When alpha′-InAg₃ is calculated with SG4, the electronic density of states near the Fermi level (within about 0.4 eV) is 0.311 states/eV per atom. We ran optPBE-vdW on Sn_Ga in GaMg₈ [I4/mmm, No. 139] (1 out of 8) and found that its electronic density of states near the Fermi level (within about 0.4 eV) is 0.391 states/eV per atom. When V_Al⁰ in AlCaF₆ [Fm3̄m, No. 225] (supercell of 32 atoms) is calculated with DFT (PBEsol), the electronic density of states near the Fermi level (within about 0.4 eV) is 1.395 states/eV per atom. When V substituting for Mo (site 6 of 7) in Ti3Mo13 [Amm2] (1 in 26) is calculated with r²SCAN+D3(BJ)-ATM, the electronic density of states near the Fermi level (within about 0.4 eV) is 0.630 states/eV per atom. We ran optPBE-vdW on V_Ba⁰ in Zn₄PtBa [Pmma, No. 51] (supercell of 24 atoms) and found that its electronic density of states near the Fermi level (within about 0.4 eV) is 0.469 states/eV per atom. When Zn₂Ca₃Sr [P4mm, No. 99] is calculated with DFT (r2SCAN), the electronic density of states near the Fermi level (within about 0.4 eV) is 0.773 states/eV per atom. We ran DFT (r2SCAN) on Al_Pt (next to 4 Mg and 8 Pt) in GaPt₆Mg [P4/mmm, No. 123] (1 out of 24) and found that its electronic density of states near the Fermi level (within about 0.4 eV) is 0.592 states/eV per atom. When V_Pt⁰ (next to 3 Co, 4 Fe, 1 Ni and 4 Pt) in Ni₄Pt₃Co₂Fe₃ [Pm, No. 6] (supercell of 24 atoms) is calculated with hybrid DFT (HSE06), the electronic density of states near the Fermi level (within about 0.4 eV) is 0.230 states/eV per atom, the spin polarization near the Fermi level is -21.50 % and the largest atomic spin magnetic moment is 3.549 μB. When Ta substituting for Zr in ZrPt2Se6 [P-3m1] (1 in 4) is calculated with rev-vdW-DF2, the electronic density of states near the Fermi level (within about 0.4 eV) is 0.267 states/eV per atom. When Ti₁₁Sb₅ [C2, No. 5] is calculated with DFT (r2SCAN), the electronic density of states near the Fermi level (within about 0.4 eV) is 0.944 states/eV per atom. We ran hybrid DFT (HSE06) on V_B⁰ (site 6 of 8) in Co₃Fe₅B₈ [Pm, No. 6] (supercell of 32 atoms) and found that its electronic density of states near the Fermi level (within about 0.4 eV) is 0.232 states/eV per atom, its spin polarization near the Fermi level is -11.59 %, its total magnetic moment per cell is 30.1 μB and its largest atomic spin magnetic moment is 2.769 μB. When As substituting for Se in a sheet of GeSSe (12.5% As) is calculated with DFT (PBEsol), the electronic density of states near the Fermi level (within about 0.4 eV) is 0.214 states/eV per atom. We ran hybrid DFT (HSE06) on Fe_Ru in AlRu₄TaTi₂ [P4/mmm, No. 123] (1 out of 16) and found that its electronic density of states near the Fermi level (within about 0.4 eV) is 0.085 states/eV per atom. When a neutral N interstitial in Sc3ZnO [P63/m] (30-atom cell) is calculated with DFT (r2SCAN), the electronic density of states near the Fermi level (within about 0.4 eV) is 0.700 states/eV per atom. We ran r²SCAN+SOC on Tiᵢ⁰ in Ti₄HfN₄ [I4/m, No. 87] (supercell of 36 atoms) and found that its electronic density of states near the Fermi level (within about 0.4 eV) is 0.470 states/eV per atom. When V_Pt⁰ (next to 4 Cu and 8 Pt) in InCuPt₆ [P4/mmm, No. 123] (supercell of 32 atoms) is calculated with DFT (r2SCAN) (remark: doubtful: the average over energy may be far from the value at the Fermi level itself, and can even change the other way), the electronic density of states near the Fermi level (within about 0.4 eV) is 0.785 states/eV per atom.